Within LAK, ReSnS4 [P-6m2] is found to have a calculated band gap of 0.0 eV.
Within PBE0, Ti3SiO8 [Cmmm] (with the lattice vectors of Sn3SiO8) is found to have a calculated band gap of 3.6 eV.